{"formula": "PbZn₃Se₂Te₂", "sg": "Amm2", "case": "lattice parameters set to PbCd₃Se₂Te₂ values", "xc": "HSE06", "computed minimum direct band gap [eV]": 1.819}
{"formula": "chalcopyrite ZnSnSb₂", "case": "(001) biaxial strain, ε = +2.4%", "xc": "r²SCAN", "remark": "without LO-TO splitting", "top zone-centre optical mode [cm^-1]": 189}
{"formula": "RhAu₃", "sg": "Pm-3m", "xc": "LDA+SOC", "computed band-gap energy [eV]": 0.00}
{"formula": "Ti₃VSi₄", "sg": "Pmmm", "xc": "PBEsol", "volume [Å³/atom]": 13.8}
{"formula": "Li₃Sc₃Ag₃Al₂Ga", "sg": "Imm2", "case": "(001) in-plane biaxial strain of +1%, no out-of-plane cell relaxation", "xc": "r2SCAN+D3(BJ)-ATM", "energy difference ΔE with respect to the unstrained lattice [meV per atom]": 1.891, "mean in-plane stress (negative in compression) [GPa]": 1.794}
{"formula": "SrBa₂Br₅Cl", "sg": "Cm", "xc": "PBEsol", "remark": "doubtful", "orientationally averaged effective hole mass (harmonic average) [m_e]": 0.885}
{"formula": "SrAl2C2", "sg": "P-3m1", "xc": "PBEsol", "orientationally averaged effective hole mass (harmonic average) [m_e]": 0.446, "Voigt–Reuss–Hill shear modulus [GPa]": 105.3, "isotropic Young's modulus in the Voigt–Reuss–Hill (VRH) scheme [GPa]": 245.1, "c11 [GPa]": 270.2, "c12 [GPa]": 51.37}
{"formula": "Al₄PAsSb₂", "sg": "R3m", "xc": "optB88-vdW", "electron band mass [m_e]": 0.15}